Computed values

Crystal & Symmetry & Case & Method & Remark & Result \\
\hline
Hg$_{4}$BeSe$_{2}$Te$_{3}$ & Imm2, No. 44 & - & DFT (PBEsol) & - & lowest Γ-point phonon frequency excluding acoustic modes (imaginary reported as negative) 10.85 cm⁻¹ \\
Ca4PSbBr2 & P2/m & on the lattice of Ca4PAsBr2 & r2SCAN meta-GGA & - & computed E$_{g}$ (direct) 1.018 eV \\
NaLuPo$_{2}$ & R$\bar{3}$m, No. 166 & +2.4% axial strain in the [11$\bar{2}$0] direction & optB88-vdW & - & energy relative to the unstrained structure 2.845 meV atom⁻¹; uniaxial stress (+ tensile, − compressive) 1.180 GPa \\
NaRhGa & P4/nmm & - & HSE06 hybrid DFT & without LO-TO splitting & highest optical phonon frequency at Γ 270 cm⁻¹ \\
ordered GaP$_{0.5}$As$_{0.5}$ & Pmn2$_{1}$, No. 31 & - & PET-OMAD-S (machine-learned potential) & - & volume per atom 21.3 Å³ per atom \\
PbClI & P$\bar{1}$, No. 2 & - & rVV10 & doubtful: it relaxed to a cell whose proportions differ from the given one's by over 8% & volume per atom 35.9 Å³ per atom \\
HgIn$_{2}$Te$_{4}$ & P$\bar{4}$2m, No. 111 & - & RPA@r2SCAN & - & E$_{f}$ -0.35 eV/atom \\
Zr$_{3}$N$_{2}$S & P6$_{3}$/mmc, No. 194 & - & HSE06 hybrid DFT & - & computed band gap 0.00 eV \\
Pt3TeS5 & Cm & +3% uniaxial strain along [010], other dimensions held & rVV10 & without LO-TO splitting & highest optical phonon frequency at Γ 323 cm⁻¹ \\
CuPt4 & I4/m & +1.6% biaxial strain in the (001) plane & PET-MAD-S 1.6 (machine-learned potential) & - & volume per atom 14.8 Å³ per atom \\
ordered CdS$_{0.8}$Se$_{0.2}$ & Cm, No. 8 & +3% axial strain in the [010] direction & r2SCAN meta-GGA & - & energy relative to the unstrained structure 3.346 meV atom⁻¹; uniaxial stress (+ tensile, − compressive) 1.370 GPa \\
AlVO$_{4}$ & F$\bar{4}$3m, No. 216 & +1% biaxial strain parallel to (001) & DFT (PBEsol) & - & volume per atom 21.3 Å³ per atom \\